{"compound": "polar orthorhombic (Pca21) Hf0.5Zr0.5O2 with Y on 3.12% of the cation sites, Gd on 3.12% of the cation sites and compensating vacancies on 1.56% of the O sites", "system": "stress-free, one quasi-random Hf15Zr15YGdO63 cell, lowest unconstrained path found for polarization reversal in 32 formula units", "method": "DFT-LDA", "remark": "not checked against measurements", "ΔEsw (switching barrier) [meV per formula unit]": 36.6}
{"compound": "Pca2₁ Hf0.5Zr0.5O2 with 6.25% Ta on cation sites and 3.12% N on anion sites", "system": "σ = 0, Hf15Zr15Ta2O62N2 SQS (one configuration), lowest path found for P reversal of 32 f.u., no constraint on the path", "method": "r2SCAN meta-GGA", "remark": "not checked against measurements", "ΔEsw (switching barrier) [meV per formula unit]": 54.6}
{"compound": "Pca2_1 Hf0.5Zr0.5O2:(Ga,Sc) with 3.12% Ga and 3.12% Sc on the cation sublattice and 1.56% charge-compensating V_O on the O sublattice", "system": "0 GPa, one Hf15Zr15GaScO63 quasirandom supercell, spatially uniform +P to −P switching, cross-plane oxygen motion through Pbcm", "method": "DFT (PBEsol)", "remark": "not checked against measurements", "ΔEsw (switching barrier) [meV per formula unit]": 136.9, "energy difference between the reversed and initial states at fixed dopant positions [meV per formula unit]": 0.2, "switched charge density along c divided by two (Ps) [μC cm⁻²]": 67.8}
{"compound": "polar Pca2₁ HfO2 with cation-site fractions of 3.12% Lu and 3.12% Nb", "system": "σ = 0, Hf30LuNbO64 SQS (one configuration), lowest path found for P reversal of 32 f.u., no constraint on the path", "method": "DFT (PBEsol)", "remark": "not checked against measurements", "ΔEsw (switching barrier) [meV per formula unit]": 58.0}
{"compound": "polar orthorhombic (Pca21) HfO2 with In on 6.25% of the cation sites and Ta on 6.25% of the cation sites", "system": "stress-free, one quasi-random Hf28In2Ta2O64 cell, uniform polarization reversal with the polar and spacer layers swapping roles", "method": "HSE06 on r2SCAN+rVV10 geometries", "remark": "not checked against measurements; may be too low, as this method's own top may lie elsewhere", "ΔEsw (switching barrier) [meV per formula unit]": 35.5}
{"compound": "GaN (wurtzite), Y content 8.33% of cation sites", "system": "(0001)-oriented film at -1% epitaxial strain, biaxial, one Ga44Y4N48 special quasirandom structure, uniform switching through the hexagonal layered (h-BN-type) phase", "method": "DFT (PBEsol)", "remark": "not checked against measurements", "ΔEsw (switching barrier) [meV per formula unit]": 525.6, "energy difference between the reversed and initial states at fixed dopant positions [meV per formula unit]": 0.3}
{"compound": "polar orthorhombic (Pca21) ZrO2 with Ti on 6.25% of the cation sites", "system": "(001) film, in-plane biaxial strain 0%, a single quasi-random Zr30Ti2O64 configuration, best (lowest) unconstrained path found for reversing P in 32 f.u.", "method": "r2SCAN+rVV10", "remark": "not checked against measurements", "ΔEsw (switching barrier) [meV per formula unit]": 28.2}
{"compound": "polar Pca2₁ HfO2 containing Ba on 3.12% of cation sites together with compensating O-site vacancies on 1.56% of O sites", "system": "0 GPa, one Hf31BaO63 quasirandom supercell, spatially uniform +P to −P switching, cross-plane oxygen motion through Pbcm", "method": "DFT-LDA", "remark": "not checked against measurements", "ΔEsw (switching barrier) [meV per formula unit]": 154.3, "energy difference between the reversed and initial states at fixed dopant positions [meV per formula unit]": -0.2, "switched charge density along c divided by two (Ps) [μC cm⁻²]": 64.4}
{"compound": "wurtzite AlN with Zn on 4.17% of the cation sites and Hf on 4.17% of the cation sites", "system": "stress-free, one quasi-random Al44Zn2Hf2N48 cell, uniform polarization reversal through the layered hexagonal structure", "method": "r2SCAN meta-GGA", "remark": "not checked against measurements", "ΔEsw (switching barrier) [meV per formula unit]": 217.0, "energy difference between the reversed and initial states at fixed dopant positions [meV per formula unit]": 3.0, "switched charge density along c divided by two (Ps) [μC cm⁻²]": 131.3}
{"compound": "wurtzite GaN with In on 33.3% of the cation sites", "system": "(0001) film at -2% biaxial strain, one quasi-random Ga32In16N48 cell, lowest unconstrained path found for polarization reversal in 48 formula units", "method": "DFT (PBEsol)", "remark": "not checked against measurements", "ΔEsw (switching barrier) [meV per formula unit]": 111.2}
{"compound": "polar Pca2₁ ZrO2 containing Ba on 3.12% of cation sites together with compensating O-site vacancies on 1.56% of O sites", "system": "uniform switching through the tetragonal structure, (001) film, ε_biax = +2%, one quasirandom Zr31BaO63 cell", "method": "DFT (PBEsol)", "remark": "not checked against measurements; the tetragonal structure is no minimum here, so the path may pass by others", "ΔEsw (switching barrier) [meV per formula unit]": 36.4, "energy difference between the reversed and initial states at fixed dopant positions [meV per formula unit]": 31.7, "switched charge density along c divided by two (Ps) [μC cm⁻²]": 41.0}
{"compound": "polar Pca2₁ ZrO2 with cation-site fractions of 12.5% Gd and 12.5% Ta", "system": "σ = 0, Zr24Gd4Ta4O64 SQS (one configuration), lowest path found for P reversal of 32 f.u., no constraint on the path", "method": "HSE06 on r2SCAN+rVV10 geometries", "remark": "not checked against measurements; the saddle is unconfirmed", "ΔEsw (switching barrier) [meV per formula unit]": 6.1}
{"compound": "Ga0.75Sc0.25N (wurtzite), In content 8.33% of cation sites", "system": "unstressed, one Ga32Sc12In4N48 SQS, uniform polarity inversion across the flat-layer hexagonal state", "method": "r2SCAN meta-GGA", "remark": "not checked against measurements", "ΔEsw (switching barrier) [meV per formula unit]": 270.1, "energy difference between the reversed and initial states at fixed dopant positions [meV per formula unit]": 5.9, "switched charge density along c divided by two (Ps) [μC cm⁻²]": 119.2}
{"compound": "Zn-Si co-doped wurtzite AlN with 8.33% Zn and 8.33% Si on the cation sites", "system": "(0001)-oriented film at +2% epitaxial strain, biaxial, one Al40Zn4Si4N48 special quasirandom structure, uniform switching through the hexagonal layered (h-BN-type) phase", "method": "r2SCAN+rVV10", "remark": "not checked against measurements", "ΔEsw (switching barrier) [meV per formula unit]": 314.7, "energy difference between the reversed and initial states at fixed dopant positions [meV per formula unit]": 0.8, "switched charge density along c divided by two (Ps) [μC cm⁻²]": 127.4}
{"compound": "polar orthorhombic (Pca21) Hf0.5Zr0.5O2 with Ti on 25% of the cation sites", "system": "stress-free, one Hf12Zr12Ti8O64 SQS, homogeneous ferroelectric reversal along the tetragonal-mediated path", "method": "r2SCAN+rVV10", "remark": "not checked against measurements; the tetragonal structure is no minimum here, so the path may pass by others", "ΔEsw (switching barrier) [meV per formula unit]": 38.5, "energy difference between the reversed and initial states at fixed dopant positions [meV per formula unit]": -10.1, "switched charge density along c divided by two (Ps) [μC cm⁻²]": 45.4}
{"compound": "polar Pca2₁ HfO2 containing Fe on 18.8% of cation sites together with compensating O-site vacancies on 4.69% of O sites", "system": "fully relaxed at zero stress, one Hf26Fe6O61 special quasirandom structure, uniform switching path that exchanges the polar and spacer layers", "method": "r2SCAN meta-GGA", "remark": "not checked against measurements; an electronic state is unsure", "ΔEsw (switching barrier) [meV per formula unit]": 25.2, "energy difference between the reversed and initial states at fixed dopant positions [meV per formula unit]": 12.6, "switched charge density along c divided by two (Ps) [μC cm⁻²]": 38.0}